First-principles data

- monoclinic Cu4SiGeSe6 (Cm, #8): revTPSS (remark: doubtful: it includes the strain energy of another functional's geometry) energy of mixing ΔE_mix (reference states: Cu2GeSe3 and Cu2SiSe3, both in space group Imm2) -1.747 meV/atom